DFT results

Crystal, Symmetry, Theory, Result
CSi₄, "C2/m, no. 12", DFT-PBE, ρ 2.855 g/cm³; mean nearest-neighbour distance 2.137 angstrom; unit cell dimension a 7.079 angstrom; unit cell dimension b 2.531 angstrom; unit cell dimension c 16.38 angstrom; β angle of the conventional unit cell 99.63 °
VCo₂Ge, "Fm3̄m, no. 225", DFT-PBE, ρ 8.350 g/cm³; mean nearest-neighbour distance 2.498 angstrom; unit cell dimension a 5.770 angstrom; average V-site bond length (8 nearest neighbors) 2.498 angstrom